Calculated properties

thermal ALD of Ni2Si on Ni-terminated δ-Ni2Si(100) (axes b < a < c) from Ni(iPr-dad)2, then SiH4, doses: 10 Pa for 2 s then 100 Pa for 10 s, with 5 s purges, iPr-dad: 1,4-diisopropyl-1,4-diazabutadiene by a mean-field microkinetic model on optB88-vdW//rev-vdW-DF2 (worse than guessing on published processes) (remark: this model missed its lab check; growth from the precursor alone may be false; the model has no sink for the precursor's carbon, so any that stays limits growth; saturation is unsure, as dense layers rebuild the surface; unlimited, CVD-like growth from an endless supply of gas, off the film's composition, with solid C favoured; not yet steady) => net Ni loading per cycle at T = 200 °C 0.60 atoms/nm², net Si loading per cycle at T = 200 °C 1.2 atoms/nm²